Simulation summary

crystal; symmetry; system; method; remark; result
amorphous indium zinc oxide with an atomic In:Zn ratio of 1:2; -; "Zn atom (neighbours O at 1.88, 1.98 and 2.01 Å; H at 1.68 Å; nearest metal Zn at 2.88 Å; 1.68 Å from the defect) at an O vacancy with two H 4.1 and 4.2 Å away (charge 0; as two H on metals; the missing O was bonded to 4 In; the metals nearest to the vacant site are In at 2.3 Å, In at 2.6 Å, In at 2.6 Å, In at 2.8 Å and Zn at 3.0 Å)"; LAK on r2SCAN geometries; "such values missed their lab check; a learned potential made the glass"; "⁶⁷Zn NQCC (C_Q) 14.5 MHz; quadrupolar asymmetry 0.65"
Si/Ce co-substituted Pca2₁ HfO2 (Si on 3.12% of cation sites, Ce on 3.12% of cation sites); -; unstressed, one Hf30SiCeO64 SQS, uniform polarization inversion, polar → tetragonal → reversed polar; r2SCAN+rVV10; "this method missed its lab check; the tetragonal structure is distorted; real films switch at far lower fields"; "ideal coercive field from the steepest point of the switching energy profile, forward 13.1 MV/cm; homogeneous-switching coercive field from the path's steepest slope, backward 12.4 MV/cm"
m-hafnium dioxide; -; vacancy–W complex (V(Hf)–W(Hf)), charge -1, spin 1/2, about C1 symmetry, nucleus: O with 3 Hf at 2.05 to 2.15 Å, 2.57 Å from the atom with the most spin; HSE; this charge is never the stable one; atomic p spin population ρp (PAW sphere) 0.056 electrons
H3PO4-induced B–O bond rupture in aqueous solution for the borosilicate glass model B(OH)2-OSi(OH)3; -; 4 additional explicit water molecules, 1 M etchant, associative mechanism; ωB97M-V/C-PCM//B3LYP-D4; this method missed its lab check; "ΔGRC relative to isolated reactants (T = 25 °C) 10.3 kJ mol⁻¹; G(TS1) − G(separated reactants) for B–O formation at 25 °C 29.5 kJ mol⁻¹; Gibbs free energy of the first intermediate (adduct) relative to the separated reactants at 25 °C 33.3 kJ mol⁻¹; Gibbs free energy change from the isolated reactants to the second transition state (hydrogen transfer) at 25 °C 55.3 kJ mol⁻¹; Gibbs free energy of the second intermediate (adduct) relative to the separated reactants at 25 °C 48.8 kJ mol⁻¹; TS3 free energy vs. free reactants (B-O bond rupture, 25 °C) 54.8 kJ mol⁻¹"
rutile GeO2; P42/mnm; Hg on Ge's site, in its lowest form at each charge; HSE; not checked against measurements; "(0/−) charge transition level above the VBM 1.66 eV; pressure coefficient of the energy separation from the VBM up to the (0/-1) level 32 meV/GPa; ∂(E_CBM − ε(0/-1))/∂P 21 meV/GPa"
bixbyite indium sesquioxide; Ia-3; F–Ga complex (F(i)–Ga(In)), charge 0, spin 1/2, on the In site with 6 O at a mean 2.18 Å, about C1 symmetry, nucleus: In with 1 F at 2.14 Å and 6 O at 2.15 to 2.27 Å, 2.24 Å from the atom with the most spin; HSE; the isotropic part lacks core polarization; "principal ¹¹⁵In hyperfine coupling constant of smallest magnitude -49.0 MHz; ¹¹⁵In A-tensor principal component (middle in magnitude) -50.6 MHz; largest-magnitude principal value of the ¹¹⁵In hyperfine tensor -53.2 MHz"
gaseous SnH3(hmds); -; name: (bis(trimethylsilyl)amido)trihydridotin; binary-encounter-Bethe (BEB) theory on Hartree-Fock orbitals with an ωB97M-V threshold; not checked against measurements; electron impact energy at maximum σ_ion 70 eV
(2×1) reconstruction of clean Si(001); -; "reaction In(CH3)3(g) → In(CH3)2* + CH3* (dissociative adsorption; the two halves go to the two atoms of one dimer) at whichever two nearby dimer atoms give the lowest path (bare Si and bare Si), 2.36 nm² supercell"; RPBE//r2SCAN+rVV10; not checked against measurements; energy of adsorption of the unreacted species (exothermic taken as negative) 0.03 eV
InP (indium(III) phosphide); -; P self-interstitial (P(i)), charge -1, C2 symmetry, local vibrational mode: the 4th highest of 4 found about its light atoms, in a phonon gap; r²SCAN; may depend on the cell's size and k-points; angle between ⟨110⟩ and the displacement of the defect P atom 14 deg
bare Al(111) substrate; -; ordered monolayer of the carboxylic acid C12H22O2 (R-COOH → RCOO* + ½ H2, R = undec-10-enyl), 1-molecule cell, 4.84 molecules/nm²; rev-vdW-DF2; this kind of calculation missed its lab check; SAM thickness (uncoated surface's top atom to molecules' top atom, H atoms excluded) 14.4 angstrom
H2O adsorbed on Ir(111) with a precoverage of 2.9 CH2CHCH2 nm⁻²; -; surface cell area 1.03 nm²; rev-vdW-DF2; -; oxygen–hydrogen bond length in the adsorbate 0.98 angstrom
α-cristobalite SiO2(101) slab bearing 4.9 single silanols (≡Si-OH) per square nanometer of surface; -; "band of the bend of OH bonded to Hf (mixed with the torsion of OH bonded to Si; the higher in wavenumber of 2 such; one mode per cell) at the reacting site after the step O-Hf(C5H5)(OH)2* + H2O → O-Hf(OH)3* + CpH (earlier: HfCp(NMe2)3 binds at O-H and loses NMe2 as HNMe2, then H2O replaces the grafted group's NMe2 with OH, releasing HNMe2 (twice)), cell area 1.6 nm²"; r2SCAN+rVV10; "not checked against measurements; the product may have lower forms; less sure, as it couples to atoms that were held"; per-cell infrared absorption intensity for light polarized normal to the surface 2.0 km/mol
clean InN(0001) 2x2, In adatom model; -; neutral Sc atom on In's site, 1.30 nm² surface cell; r2SCAN+rVV10; -; "mean length of the Sc atom's bonds to the host (in an adatom's place) 2.52 Å; mean length of the Sc atom's bonds to the host (in the top atomic layer (a site that bears an adatom)) 2.34 Å; d̄(Sc–host), top layer, threefold site 2.06 angstrom; avg. Sc-host bond length (Sc in atomic layer 3) 2.10 angstrom; average Sc bond length to host neighbours, 5th atomic layer 2.10 angstrom"
Sb_2/GaAs(110) (clean surface); -; not reacted with the substrate; r2SCAN+rVV10; this method missed its lab check; relative energy of the upright or heaped isomer with respect to the flat-lying isomer 1.06 eV
EtSH adsorbed on hydroxylated MgO(111), with 13.1 bridging OH per nm²; -; coverage 1.09 per nm², intact; r2SCAN+rVV10; not checked against measurements; adsorption energy, defined as E(adsorbate/surface) − E(surface) − E(free adsorbate) -0.45 eV
amorphous Ga-Zn oxide (Ga:Zn = 1:2); -; "O atom (bonded to 1 Ga and 2 Zn; 3.16 Å from the defect) at interstitial H (charge -1; as a hydroxyl; nearest metals Ga at 2.4 Å, Zn at 2.5 Å, Zn at 2.5 Å, Zn at 2.7 Å and Zn at 2.7 Å)"; r²SCAN; "not checked against measurements; a learned potential made the glass; metals trap two of the electrons, and in HSE06 such forms are almost never as stable as charge +1; includes a lasting rearrangement of the glass; without the cell's charged background, about 0.2 eV higher per unit of positive charge; with the core hole its sign may differ"; "initial-state O 1s core-level shift (CLS) from the mean O binding energy in the defect-free film 0.05 eV; O 1s binding energy shift in the initial-state approximation, relative to the same atom without the defect 0.21 eV"
amorphous In-Zn oxide (In:Zn = 2:1); -; "In atom (bonded to 5 O; to 6 O without the defect; 3.42 Å from the defect) at an O vacancy (charge +2; the missing O was bonded to 3 In; nearest metals In at 2.1 Å, In at 2.5 Å, In at 2.8 Å, Zn at 3.0 Å and Zn at 3.3 Å)"; r²SCAN; "such values missed their lab check, which had only other elements; a learned potential made the glass; includes a lasting rearrangement of the glass"; "indium-115 quadrupolar coupling C_Q 203 MHz; quadrupolar asymmetry 0.30"
SrO-ended tetragonal SrTiO3(001) after HF adsorption at 5.0 per nm² on the bare surface; -; 1.21 nm² surface cell; r2SCAN+rVV10; "a rebuilt layer, which a real surface needn't reach; from a provisional projection"; "initial mean ICOHP of intact Sr–O backbonds, surface Sr later bonded to 2 added F -0.63 eV; mean ICOHP per intact Sr–O back bond in the modified surface, surface Sr carrying 2 added F -0.49 eV"
step NH3* → NH2* + H* on hfac-precovered Rh(211) (1.7 hfac/nm²); -; 1.78 nm² cell, hfac: hexafluoroacetylacetonate; harmonic transition-state theory on r2SCAN+rVV10//rev-vdW-DF2; "the same calculation in rev-vdW-DF2 missed its lab check on clean surfaces' barriers; the layer has a lower arrangement that the search missed; the search may have missed a lower arrangement of the layer; the slab's lower magnetic state isn't used"; "log₁₀ of the forward rate constant kf (s⁻¹) at 200 °C 1.5; log₁₀ of the forward rate constant kf (s⁻¹) at 300 °C 3.5; log₁₀ of the forward rate constant kf (s⁻¹) at 400 °C 4.9; log10(k_rev/s⁻¹) at 300 °C, per site at unit coverages 2.5"
ordered Sc0.125Al0.875N; Cm; W in an interstitial position (W(i)), ordered alloy; HSE; "a lower state may be missing; spin-orbit coupling matters here, and is left out; less sure for a partly filled d or f shell; the host's gap may be too narrow; this method missed its lab check"; "(0/2−) charge transition level above the VBM 4.77 eV; (0/2−) charge transition level below the CBM 0.58 eV"
amorphous In-Ga-Zn-O (In:Ga:Zn = 1:1:2); -; "O atom (bonded to 1 In, 1 Ga and 2 Zn; 3.15 Å from the defect) at interstitial H (charge -1; as H on metal; nearest metals Zn at 1.8 Å, Zn at 1.8 Å, Zn at 2.5 Å, Zn at 2.7 Å and In at 3.0 Å)"; LAK on r2SCAN geometries; "such values missed their lab check; a learned potential made the glass; usually not the lowest form at this charge"; ¹⁷O quadrupolar coupling constant C_Q 1.55 MHz
(-111) facet of monoclinic ZrO2 hydroxylated to 4.5 bridging OH sites per nm²; -; "band of the bend of OH bonded to Hf and Zr (mixed with the Hf-O stretch of OH bonded to Hf and Zr; the lower in wavenumber of 2 such; one mode per cell) at the reacting site after the step O-H* + HfCl4 → O-HfCl3* + HCl, cell area 1.3 nm²"; GGA-PBEsol; "not checked against measurements; the product may have lower forms"; per-cell infrared absorption intensity for light polarized normal to the surface 28 km/mol
TaCl5 adsorbed on the C2H5-precovered Al-terminated Al3Ta(110) surface (5.0 C2H5/nm²); -; surface cell area 1.4 nm²; rev-vdW-DF2; -; longest Ta-Cl bond length in the adsorbate 2.33 angstrom
the gas-phase oxidative addition Rh(EtCp) + PH3 → RhH(EtCp)(PH2); -; -; ωB97X-D3(BJ); -; "relative entropy of the step-2-of-2 transition state with respect to the separated reactants at 298 K and 1 bar, triplet pathway -152.0 J/(mol K); zero-point contribution to the transition-state enthalpy relative to the separated reactants, triplet path, step 2 of 2 1.7 kJ mol⁻¹"